First-principles data

At the r²SCAN+rVV10 with HSE06 band edges level, a Mo2C (101) (Pbcn)/ZrO2 (101) (P42/nmc) stack (remark: this method failed a lab check: a barrier's change between two metals on one substrate) shows an electron barrier of 1.91 eV and a hole barrier of 3.78 eV. At the r²SCAN+rVV10 level, I4/mmm La2BiO2(101) on F-43m ZnS(100), fit 2 (remark: this method failed a lab check: work of separation) shows a work of separation of 1.68 J/m². According to r²SCAN+rVV10 with HSE06 band edges, La2TiO5 (001) (Pnma) grown on SiC (110) (F-43m) has a valence offset (film less substrate) of -2.12 eV and a conduction offset (film less substrate) of 0.753 eV. According to r²SCAN+rVV10, a TiB2 (0001) (P6/mmm)/Ti2AlC (0001) (P63/mmc) junction has a work of separation of 8.86 J/m², a shortest distance across of 2.39 Å and a contact potential of 1.39 eV. At the r²SCAN+rVV10 level, a CaTiO3 (010) (Pnma)/Ca2GeO4 (010) (Pnma) junction shows a work of separation of 1.52 J/m², a shortest distance across of 1.90 Å and an interface dipole of 1.01 eV. According to r²SCAN, CsRb2LuNb2O8 in P-3m1 has a formation energy of -2.84 eV per atom. At the r²SCAN level, TaN on an amorphous ZrO2 substrate (remark: a learned potential made the glass; this method failed a lab check: effective work function on HfO₂) shows an effective work function of 3.81 eV. According to r²SCAN+rVV10, Ir(111) on ZrSiO4(100) (zircon structure) (remark: this method failed a lab check: a work of adhesion's change between two substrates) has a work of separation of 1.09 J/m², a work of adhesion (at most twice the metal's surface energy) of 1.09 J/m² and a contact angle of 129 degrees. According to HSE06 + spin-orbit coupling, the In0.375Ga0.625As/In0.6875Al0.3125As0.0625P0.9375 interface (substrate: In0.375Ga0.625As(001)) has an electron barrier from the first layer into the second of 0.650 eV, a hole barrier from the first layer into the second of 0.525 eV, a calculated first layer's gap of 0.743 eV and a calculated second layer's gap of 1.92 eV. At the r²SCAN+rVV10 level, Cd8 F11 In2 Te5 Tl3 in P-4m2 shows a density of 6.59 g/cm³, an energy above competing phases of 73 meV/atom and a cohesive energy of 3.11 eV/atom. At the r²SCAN level, pyrochlore yttrium hafnate shows a formation energy of -3.83 eV per atom. At the r²SCAN+rVV10 level, Cmcm ZrSi(010) on F-43m CdSe(100) (remark: this method failed a lab check: work of separation) shows a work of separation of 1.45 J/m². According to r²SCAN, Ca1 Hf2 O6 Zn1 in R-3 has a shear modulus of 52 GPa and a Young's modulus of 140 GPa. At the r²SCAN level, O1 Sn1 Ti2 in P63/mmc shows a volume of 14.6 Å³ per atom. At the r²SCAN+rVV10 level, a Mo (111) (Im-3m)/BaF2 (111) (Fm-3m) junction shows a shortest distance across of 2.13 Å and an interface dipole of 1.51 eV. At the r²SCAN+rVV10 with HSE06 band edges level, a MgAl2S4/PtO2 van der Waals heterostructure (remark: this method failed a lab check: barrier for holes) shows a hole barrier from the lower sheet into the upper of -2.29 eV. At the r²SCAN+rVV10 level, a BaMoO3 (100) (Pm-3m)/KMgF3 (100) (Pm-3m) junction (remark: this method failed a lab check: work of separation) shows a work of separation of 1.88 J/m². According to r²SCAN+rVV10, a TaAs (103) (I41md)/TaSb2 (10-1) (C2/m) junction has a work of separation of 0.814 J/m², a shortest distance across of 2.52 Å and a contact potential of -0.0333 eV. At the r²SCAN level, TiV4WB2 in Amm2 shows a formation energy of -0.43 eV per atom. At the r²SCAN+rVV10 with HSE06 band edges level, I-42d CuGaS2(103) on I-42d CuBSe2(103) shows a valence offset (film less substrate) of -0.494 eV and a conduction offset (film less substrate) of -0.655 eV. At the r²SCAN+rVV10 with HSE06 band edges level, MgBe2N2 (0001) (P-3m1) grown on ZnP2 (001) (P43212) shows a valence offset (film less substrate) of -0.731 eV and a conduction offset (film less substrate) of 2.57 eV. According to r²SCAN, (Ta,Ge)Ox-inserted amorphous SiO2/HfO2 (inserted cations: 75% Ta, 25% Ge) (remark: a learned potential made the glass) has an added thickness of 3.21 Å and an energy per cation from its crystalline oxide of 0.239 eV. At the r²SCAN+rVV10 with HSE06 band edges level, Ti (0001) in contact with YF3 (010) shows an electron barrier of 3.05 eV. According to r²SCAN, α-FeSi2 on BP(001) has an interface energy of 2.41 J/m². At the r²SCAN+rVV10 level, an Au (111) (Fm-3m)/GdVO4 (110) (I41/amd) junction shows a shortest distance across of 2.42 Å and an interface dipole of 0.328 eV. According to r²SCAN+rVV10 with HSE06 band edges, Pm-3n Nb3Pt(100) on Fd-3m ZnAl2S4(100) (remark: this method failed a lab check: a barrier's change between two metals on one substrate) has an electron barrier of 0.637 eV and a hole barrier of 2.77 eV. According to HSE06 with r²SCAN's spin-orbit shift, a SnS2/arsenene van der Waals heterostructure has a calculated lower sheet's gap of 2.12 eV and a calculated upper sheet's gap of 2.46 eV. At the r²SCAN+rVV10 level, a CdF2 (111) (Fm-3m)/CuGaSe2 (110) (I-42d) junction, coincidence cell 2 shows a work of separation of 0.559 J/m², a shortest distance across of 1.85 Å and an interface dipole of -0.356 eV. According to HSE06 + spin-orbit coupling, the In0.3125Ga0.6875As0.375Sb0.625/In0.1875Al0.6875Ga0.125As0.125Sb0.875 interface (substrate: InAs(001)) has an electron barrier from the first layer into the second of 0.866 eV, a hole barrier from the first layer into the second of 0.168 eV, a calculated first layer's gap of 0.308 eV and a calculated second layer's gap of 1.34 eV. According to r²SCAN+rVV10, a CdCl2 (0001) (R-3m)/YSF (0001) (P63/mmc) junction has a work of separation of 0.412 J/m², a shortest distance across of 2.41 Å and an interface dipole of -0.0352 eV. According to r²SCAN+rVV10, a Se (10-10) (P3121)/NaH (100) (Fm-3m) junction has a work of separation of 0.259 J/m², a shortest distance across of 2.69 Å and an interface dipole of 0.573 eV. According to r²SCAN+rVV10, a ZrSi (010) (Cmcm)/SrTiO3 (100) (Pm-3m) junction has a shortest distance across of 1.86 Å and an interface dipole of 0.409 eV.